compound, system, functional, remark, log10(k/s⁻¹) for barrier crossing from the adsorbed state at 25 °C
a-SiO2 (1.4 free OH nm⁻²), "etch step (*O)3Si(OH) + HF(g) → (*O)2SiF(OH) + *OH (HF breaking the Si-O back bond, with a neighbouring group of the surface as the proton's relay), Si site, reactant r(Si-O) = 1.62, 1.64, 1.64, 1.66 Å, rupture of the 1.64 Å bond, A_cell = 1.45 nm²", transition-state theory on RPBE//r2SCAN+rVV10, "r2SCAN+rVV10 missed its lab check on barriers; one patch of a glass that a learned potential made; one site of one small amorphous model; other bonds change too; the surface is metastable, as it has a lower form", -16.3